Formula, Functional, Internuclear separation of the reacting Mo–F bond in the first reactant [angstrom], Mo–F Mayer bond order in the first reactant (reacting bond), Hirshfeld charge q_Mo in reactant 1 [e], Al–C interatomic distance for the bond undergoing reaction in the second reactant [angstrom], BO_Mayer(Al–C) of the reacting bond in reactant 2, q_Hirshfeld(Al) in reactant 2 [e]
the gas-phase ligand exchange Mo(CH3)2F4 + Al(CH3)3 → Mo(CH3)3F3 + Al(CH3)2F, ωB97X-D3(BJ), 1.87, 0.94, 0.97, 1.96, 1.05, 0.59